Calculated properties

Calculations on AsH3 on the bare CoSi2(111) surface, terminated by a complete Si-Co-Si trilayer (molecular adsorption, coverage 0.91 nm⁻²) with RPBE yield a shortest adsorbate–surface As–Co distance of 2.34 Å.